Calculated properties

[r²SCAN+rVV10 shifted to the HSE06 gap] monoclinic C6H10Cl2CuN14 in P2_1/c: direct absorption edge (α = 1 μm⁻¹) = 3.45 eV, theoretical offset of the absorption onset above the band gap = 0.40 eV, direct absorption edge (α = 10 μm⁻¹) = 3.45 eV, direct optical absorption coefficient α at λ = 589 nm = 0.00 per μm, ideal solar cell efficiency for a 0.5 μm thick absorber with direct absorption only = 1.2 %
[r²SCAN+U] triclinic Ca5Y3Mn3Ti5O24 in P1: magnetization M = 0.30 μB per atom
[r²SCAN+rVV10] cubic Cs2KGaCl6 in Fm-3m: average volume per atom = 29.8 Å³ per atom
[r2SCAN meta-GGA] tetragonal Co3Ir in I4/mmm: magnetization M = 1.72 μB per atom